| Crystal | Space group | System | Theory | Remark | ⁶⁹Ga A-tensor eigenvalue of least magnitude [MHz] | ⁶⁹Ga A-tensor eigenvalue of intermediate magnitude [MHz] | Largest-magnitude principal value of the ⁶⁹Ga hyperfine tensor [MHz] |
|---|---|---|---|---|---|---|---|
| wurtzite GaN | P63mc | P on N's site, charge +1, spin 1/2, about C1 symmetry, nucleus: Ga with 3 N at 1.92 to 1.93 Å and 1 P at 2.23 Å, 2.23 Å from the atom with the most spin | HSE06 | the isotropic part lacks core polarization | -51.0 | -53.7 | -55.7 |
| InGaZnO₄ (IGZO) | P2/m | defect pair of Mg incorporated on the Zn sublattice and the O self-interstitial (Mg_{Zn}–Oᵢ), Ga and Zn ordered in rows, charge +1, spin 1/2, about Cs symmetry, nucleus: Ga with 5 O at 1.87 to 2.14 Å, 4.49 Å from the atom with the most spin, mean of 2 alike | HSE06 | the isotropic part lacks core polarization | -4.85 | -5.96 | -6.03 |
| β-Ga2O3 | C2/m | Cr on Ga's site, charge +1, spin 1, on the Ga site with 6 O at a mean 2.00 Å, about Cs symmetry, nucleus: Ga with 6 O at 1.93 to 2.10 Å, 3.06 Å from the atom with the most spin, mean of 2 alike | HSE06 | the isotropic part lacks core polarization | 31.1 | 31.2 | 35.4 |